Task: estimate the ωB97X-D3(BJ) result for the transition state of the gas-phase protolysis Ru(EtCp)(dmpd) + CH3OH → Ru(CH3O)(EtCp) + Hdmpd (singlet path; Hdmpd: 2,4-dimethyl-1,3-pentadiene, dmpd: 2,4-dimethylpentadienyl).
Answer: imaginary frequency magnitude 1320 cm-1 and Hirshfeld partial charge summed over the first reactant's atoms 0.09 e

Task: estimate the RPBE//rev-vdW-DF2 result for adsorbed Ti(CH3)2 + adsorbed H → adsorbed Ti(CH3) + adsorbed CH4 on Si-terminated C54-TiSi2(111) (remark: a lower path, on which other bonds change too, may exist).
Answer: barrier height from the separately adsorbed reactants 0.74 eV

Task: estimate the r²SCAN result for F_i in a-In-Ga-Zn-O (In:Ga:Zn = 5:1:3) (fluoride site at q = -1, F–In bond lengths 2.16, 2.16 and 2.40 Å, EF at the CBM, referenced to ½F2) (remark: a learned potential made the glass; not checked against measurements; one site in one model; includes a lasting rearrangement of the glass).
Answer: charged-state formation energy (q = -1) -2.65 eV

Q: What does PBEsol + Landauer transport give for interstitial H at the Σ11 (113)[1-10] symmetric tilt grain boundary in L12 Al3Sc (solute coverage 1.81 atoms/nm²) (remark: the same calculation in r2SCAN missed its lab check on pure metals' clean boundaries; may not be converged)?
A: The excess specific resistance relative to the clean boundary is -0.4 fΩ m², the area-normalized resistance is 1.32 fΩ m², the average reflection probability R is 43.1 % and the areal Landauer conductance is 0.3274 ×10¹⁵ S/m².

Q: What does HSE06 on r2SCAN geometries give for interstitially incorporated Cu in amorphous Zr2Al2O7 (cell average, taking the minimum-energy configuration from each cell) (remark: not checked against measurements; a learned potential made the glass; charge or spin leaves the guest in some cells)?
A: The charge-state transition level (+/-) referenced to the VBM is 4.17 eV.

Q: What does r²SCAN give for gallium incorporated on the magnesium sublattice (Ga_Mg) in magnesium monoxide (MgO) in Fm-3m (charge -1, atom: O with 5 Mg at 1.95 to 2.11 Å and 1 Ga at 2.32 Å, 2.3 Å from the defect)?
A: The ground-state q_Bader(O) is -1.64 e and the change in O Bader charge relative to the perfect crystal is 0.03 e.

Task: estimate the ωB97X-D3(BJ) result for gaseous tfac (name: the neutral radical of the trifluoroacetylacetonato ligand).
Answer: length of the shortest C-F bond 1.328 Å and longest bonded C–F distance 1.348 Å

Q: What does PBEsol on HSE06 geometries give for a Si dangling bond (backed by two Si and one Ge, a model of the Pb1 centre) (charge 0; spin moment 1 μB; 1.0 Å into the Si0.75Ge0.25 from the interface; nearest its centre are Si at 0.0 Å, Si at 2.3 Å and Si at 2.3 Å) in a stack of SiO2 on Si0.75Ge0.25(001) strained to Si (remark: atoms' shifts narrowly missed their lab check; one small model of the interface; the alloy is an ordered stand-in)?
A: The defect-induced initial-state ΔEB(Si 2p) for one atom at a distance of 0.0 Å from the defect center is 0.21 eV, the change in Si 2p binding energy on introducing the defect (initial-state model, 2-atom average at 2.3 Å from the defect centre) is 0.03 eV, the defect-induced initial-state ΔEB(Ge 2p) for one atom at a distance of 2.4 Å from the defect center is 0.04 eV, the defect-induced initial-state ΔEB(O 1s) for one atom at a distance of 3.2 Å from the defect center is -0.04 eV, the change in O 1s binding energy on introducing the defect (initial-state model, 2-atom average at 3.3 Å from the defect centre) is 0.03 eV and the defect-induced initial-state ΔEB(O 1s) for one atom at a distance of 3.4 Å from the defect center is 0.01 eV.